| crystal | symmetry | functional | remark | result |
|---|---|---|---|---|
| CsCo2P2 | No. 139 | SevenNet-0 (machine-learned potential) | - | formation energy -0.63 eV atom⁻¹ |
| VCo | P21/m | r2SCAN | - | ρ_calc 7.947 g cm⁻³; average nearest-neighbour interatomic distance 2.334 Å; unit-cell parameter a 2.552 Å; lattice parameter b 4.135 Å; c-axis length 4.382 Å; conventional-cell β 96.69 degrees |
| AlIn3Sn2S2 | No. 5 | MACE-MPA-0 (machine-learned potential) | - | min. optical phonon freq. at Γ (imag. as negative) 45.79 cm^-1 |
| Mn2Fe4Al3Sn3 | No. 44 | mBEEF | - | theoretical band-gap energy 0.00 eV |
| ScAgSe2 | P2/m | vdW-DF2 | doubtful: it includes the strain energy of another functional's geometry | formation energy -1.11 eV atom⁻¹ |
| ScZnGaO4 | No. 74 | PET-OMat-S (machine-learned potential) | - | min. optical phonon freq. at Γ (imag. as negative) 103.9 cm^-1; orientation-averaged phonon thermal conductivity at 300 K 10.17 W m⁻¹ K⁻¹; directionally averaged lattice thermal conductivity at 300 K without isotope scattering 10.26 W m⁻¹ K⁻¹ |
| TaWMo2C4 | No. 10 | PBEsol | - | mean distance between the molybdenum site and the 6 closest atoms 2.184 Å |
| LiAgPb2I6 | R3 | HSE06 | - | theoretical direct gap E_g,dir 3.264 eV |